With r²SCAN+rVV10 shifted to the HSE06 gap, we obtain for C9H11Cl3N2O5 in P-1 a photon energy at which the direct absorption coefficient reaches 1 μm⁻¹ of 3.91 eV, a calculated absorption onset energy minus bandgap of 0.07 eV, a photon energy at which the direct absorption coefficient reaches 10 μm⁻¹ of 4.00 eV, a linear absorption coefficient (direct transitions, 589 nm) of 0.00 per μm and a maximum theoretical PV efficiency for a 0.5-micrometer-thick absorber (direct absorption only) of 0.1 %.
With r²SCAN shifted to the HSE06 gap, we obtain for CsRb2TiF7 in P4/mbm a photon energy at which the direct absorption coefficient reaches 1 μm⁻¹ of 5.35 eV, a calculated absorption onset energy minus bandgap of 0.33 eV, a photon energy at which the direct absorption coefficient reaches 10 μm⁻¹ of 7.40 eV, a linear absorption coefficient (direct transitions, 589 nm) of 0.00 per μm and a maximum theoretical PV efficiency for a 0.5-micrometer-thick absorber (direct absorption only) of 0.0 %.
Calculations on MnPdO4 in C2/m with r²SCAN+U+rVV10 shifted to the HSE06 gap yield a photon energy at which the direct absorption coefficient reaches 1 μm⁻¹ of 3.21 eV, a calculated absorption onset energy minus bandgap of 0.44 eV, a photon energy at which the direct absorption coefficient reaches 10 μm⁻¹ of 3.38 eV, a linear absorption coefficient (direct transitions, 589 nm) of 0.00 per μm and a maximum theoretical PV efficiency for a 0.5-micrometer-thick absorber (direct absorption only) of 3.0 %.
With r²SCAN+rVV10 shifted to the HSE06 gap, we obtain for RbLi2TaSe4 in Ama2 a photon energy at which the direct absorption coefficient reaches 1 μm⁻¹ of 3.21 eV, a calculated absorption onset energy minus bandgap of 0.25 eV, a photon energy at which the direct absorption coefficient reaches 10 μm⁻¹ of 3.46 eV, a linear absorption coefficient (direct transitions, 589 nm) of 0.00 per μm and a maximum theoretical PV efficiency for a 0.5-micrometer-thick absorber (direct absorption only) of 2.6 %.
With r²SCAN shifted to the HSE06 gap, we obtain for Rb5NpO6 in C2/m a photon energy at which the direct absorption coefficient reaches 1 μm⁻¹ of 4.29 eV, a calculated absorption onset energy minus bandgap of 1.01 eV, a photon energy at which the direct absorption coefficient reaches 10 μm⁻¹ of 4.41 eV, a linear absorption coefficient (direct transitions, 589 nm) of 0.00 per μm and a maximum theoretical PV efficiency for a 0.5-micrometer-thick absorber (direct absorption only) of 0.2 %.
With r²SCAN+U shifted to the HSE06 gap, we obtain for RbCeZn2Br8 in R-3 a photon energy at which the direct absorption coefficient reaches 1 μm⁻¹ of 5.06 eV, a calculated absorption onset energy minus bandgap of 0.90 eV, a photon energy at which the direct absorption coefficient reaches 10 μm⁻¹ of 5.98 eV, a linear absorption coefficient (direct transitions, 589 nm) of 0.00 per μm and a maximum theoretical PV efficiency for a 0.5-micrometer-thick absorber (direct absorption only) of 0.0 %.
With r²SCAN shifted to the HSE06 gap, we obtain for bismuth(III) selenite (Bi2(SeO3)3) in P2_1/c a photon energy at which the direct absorption coefficient reaches 1 μm⁻¹ of 4.87 eV, a calculated absorption onset energy minus bandgap of 0.09 eV, a photon energy at which the direct absorption coefficient reaches 10 μm⁻¹ of 5.10 eV, a linear absorption coefficient (direct transitions, 589 nm) of 0.00 per μm and a maximum theoretical PV efficiency for a 0.5-micrometer-thick absorber (direct absorption only) of 0.0 %.
Calculations on TlAs4O6I in P6/mmm with r²SCAN+rVV10 shifted to the HSE06 gap yield a photon energy at which the direct absorption coefficient reaches 1 μm⁻¹ of 4.34 eV, a calculated absorption onset energy minus bandgap of 0.67 eV, a photon energy at which the direct absorption coefficient reaches 10 μm⁻¹ of 4.41 eV, a linear absorption coefficient (direct transitions, 589 nm) of 0.00 per μm and a maximum theoretical PV efficiency for a 0.5-micrometer-thick absorber (direct absorption only) of 0.0 %.
With r²SCAN+rVV10 shifted to the HSE06 gap, we obtain for Ca3Cu2Br8 in C2/m a photon energy at which the direct absorption coefficient reaches 1 μm⁻¹ of 4.16 eV, a calculated absorption onset energy minus bandgap of 0.07 eV, a photon energy at which the direct absorption coefficient reaches 10 μm⁻¹ of 4.59 eV, a linear absorption coefficient (direct transitions, 589 nm) of 0.00 per μm and a maximum theoretical PV efficiency for a 0.5-micrometer-thick absorber (direct absorption only) of 0.0 %.
With r²SCAN+U shifted to the HSE06 gap, we obtain for Rb4V3F10 in I4/mmm a photon energy at which the direct absorption coefficient reaches 1 μm⁻¹ of 5.54 eV, a calculated absorption onset energy minus bandgap of 1.92 eV, a photon energy at which the direct absorption coefficient reaches 10 μm⁻¹ of 5.81 eV, a linear absorption coefficient (direct transitions, 589 nm) of 0.00 per μm and a maximum theoretical PV efficiency for a 0.5-micrometer-thick absorber (direct absorption only) of 0.0 %.
Calculations on RbKMnCl4 in P2_1/m with r²SCAN+U+rVV10 shifted to the HSE06 gap yield a photon energy at which the direct absorption coefficient reaches 1 μm⁻¹ of 5.66 eV, a calculated absorption onset energy minus bandgap of 0.35 eV, a photon energy at which the direct absorption coefficient reaches 10 μm⁻¹ of 6.61 eV, a linear absorption coefficient (direct transitions, 589 nm) of 0.00 per μm and a maximum theoretical PV efficiency for a 0.5-micrometer-thick absorber (direct absorption only) of 0.0 %.
Calculations on NaP4N7 in C2/c with r²SCAN shifted to the HSE06 gap yield a photon energy at which the direct absorption coefficient reaches 1 μm⁻¹ of 6.16 eV, a calculated absorption onset energy minus bandgap of 0.42 eV, a photon energy at which the direct absorption coefficient reaches 10 μm⁻¹ of 6.37 eV, a linear absorption coefficient (direct transitions, 589 nm) of 0.00 per μm and a maximum theoretical PV efficiency for a 0.5-micrometer-thick absorber (direct absorption only) of 0.0 %.
With r²SCAN shifted to the HSE06 gap, we obtain for SrAg2F4 in Cmmm a photon energy at which the direct absorption coefficient reaches 1 μm⁻¹ of 4.05 eV, a calculated absorption onset energy minus bandgap of 1.12 eV, a photon energy at which the direct absorption coefficient reaches 10 μm⁻¹ of 5.29 eV, a linear absorption coefficient (direct transitions, 589 nm) of 0.00 per μm and a maximum theoretical PV efficiency for a 0.5-micrometer-thick absorber (direct absorption only) of 0.2 %.
With r²SCAN+rVV10 shifted to the HSE06 gap, we obtain for C16H14Cl2Mo2N6O5 in P-1 a photon energy at which the direct absorption coefficient reaches 1 μm⁻¹ of 3.07 eV, a calculated absorption onset energy minus bandgap of 0.10 eV, a photon energy at which the direct absorption coefficient reaches 10 μm⁻¹ of 3.99 eV, a linear absorption coefficient (direct transitions, 589 nm) of 0.00 per μm and a maximum theoretical PV efficiency for a 0.5-micrometer-thick absorber (direct absorption only) of 3.5 %.
Calculations on SrCa2PbCl8 in P2/m with r²SCAN shifted to the HSE06 gap with spin–orbit coupling yield a photon energy at which the direct absorption coefficient reaches 1 μm⁻¹ of 4.58 eV, a calculated absorption onset energy minus bandgap of 0.08 eV, a photon energy at which the direct absorption coefficient reaches 10 μm⁻¹ of 4.64 eV, a linear absorption coefficient (direct transitions, 589 nm) of 0.00 per μm and a maximum theoretical PV efficiency for a 0.5-micrometer-thick absorber (direct absorption only) of 0.0 %.
With r²SCAN+rVV10 shifted to the HSE06 gap, we obtain for Rb4Ce3ScS8 in R-3m a photon energy at which the direct absorption coefficient reaches 1 μm⁻¹ of 2.90 eV, a calculated absorption onset energy minus bandgap of 0.14 eV, a photon energy at which the direct absorption coefficient reaches 10 μm⁻¹ of 5.22 eV, a linear absorption coefficient (direct transitions, 589 nm) of 0.00 per μm and a maximum theoretical PV efficiency for a 0.5-micrometer-thick absorber (direct absorption only) of 5.4 %.
With r²SCAN+rVV10 shifted to the HSE06 gap, we obtain for CaAl4Se7 in Pmn2_1 a photon energy at which the direct absorption coefficient reaches 1 μm⁻¹ of 3.80 eV, a calculated absorption onset energy minus bandgap of 0.24 eV, a photon energy at which the direct absorption coefficient reaches 10 μm⁻¹ of 4.28 eV, a linear absorption coefficient (direct transitions, 589 nm) of 0.00 per μm and a maximum theoretical PV efficiency for a 0.5-micrometer-thick absorber (direct absorption only) of 0.4 %.
With r²SCAN shifted to the HSE06 gap with spin–orbit coupling, we obtain for Na2ICl in R-3m a photon energy at which the direct absorption coefficient reaches 1 μm⁻¹ of 4.51 eV, a calculated absorption onset energy minus bandgap of 0.59 eV, a photon energy at which the direct absorption coefficient reaches 10 μm⁻¹ of 6.13 eV, a linear absorption coefficient (direct transitions, 589 nm) of 0.00 per μm and a maximum theoretical PV efficiency for a 0.5-micrometer-thick absorber (direct absorption only) of 0.0 %.
Calculations on C5H18CeClO10 in P-1 with r²SCAN+rVV10 shifted to the HSE06 gap yield a photon energy at which the direct absorption coefficient reaches 1 μm⁻¹ of 4.47 eV, a calculated absorption onset energy minus bandgap of 0.00 eV, a photon energy at which the direct absorption coefficient reaches 10 μm⁻¹ of 9.07 eV, a linear absorption coefficient (direct transitions, 589 nm) of 0.00 per μm and a maximum theoretical PV efficiency for a 0.5-micrometer-thick absorber (direct absorption only) of 0.0 %.
Calculations on KBrF2 in R-3m with r²SCAN shifted to the HSE06 gap yield a photon energy at which the direct absorption coefficient reaches 1 μm⁻¹ of 5.77 eV, a calculated absorption onset energy minus bandgap of 1.46 eV, a photon energy at which the direct absorption coefficient reaches 10 μm⁻¹ of 6.93 eV, a linear absorption coefficient (direct transitions, 589 nm) of 0.00 per μm and a maximum theoretical PV efficiency for a 0.5-micrometer-thick absorber (direct absorption only) of 0.0 %.
Calculations on PuO2(OH)2 in C2/m with r²SCAN+rVV10 shifted to the HSE06 gap yield a photon energy at which the direct absorption coefficient reaches 1 μm⁻¹ of 3.23 eV, a calculated absorption onset energy minus bandgap of 0.09 eV, a photon energy at which the direct absorption coefficient reaches 10 μm⁻¹ of 3.98 eV, a linear absorption coefficient (direct transitions, 589 nm) of 0.00 per μm and a maximum theoretical PV efficiency for a 0.5-micrometer-thick absorber (direct absorption only) of 2.4 %.
With r²SCAN shifted to the HSE06 gap, we obtain for Y2MoO6 in P4_2/mnm a photon energy at which the direct absorption coefficient reaches 1 μm⁻¹ of 3.66 eV, a calculated absorption onset energy minus bandgap of 0.39 eV, a photon energy at which the direct absorption coefficient reaches 10 μm⁻¹ of 3.81 eV, a linear absorption coefficient (direct transitions, 589 nm) of 0.00 per μm and a maximum theoretical PV efficiency for a 0.5-micrometer-thick absorber (direct absorption only) of 0.8 %.
Calculations on Sr2GeO4 in P21/m with r²SCAN shifted to the HSE06 gap yield a photon energy at which the direct absorption coefficient reaches 1 μm⁻¹ of 5.45 eV, a calculated absorption onset energy minus bandgap of 0.07 eV, a photon energy at which the direct absorption coefficient reaches 10 μm⁻¹ of 6.37 eV, a linear absorption coefficient (direct transitions, 589 nm) of 0.00 per μm and a maximum theoretical PV efficiency for a 0.5-micrometer-thick absorber (direct absorption only) of 0.0 %.
With r²SCAN shifted to the HSE06 gap, we obtain for AcAl(PO4)2 in C2/m a photon energy at which the direct absorption coefficient reaches 1 μm⁻¹ of 7.80 eV, a calculated absorption onset energy minus bandgap of 0.89 eV, a photon energy at which the direct absorption coefficient reaches 10 μm⁻¹ of 8.56 eV, a linear absorption coefficient (direct transitions, 589 nm) of 0.00 per μm and a maximum theoretical PV efficiency for a 0.5-micrometer-thick absorber (direct absorption only) of 0.0 %.